* boron nitride (No. 216), substitutional C impurity at the N site paired with the N vacancy, charge state +1, Cs symmetry: PBEsol at r2SCAN's lattice bond length C-B (the shortest at the defect) 1.495 Å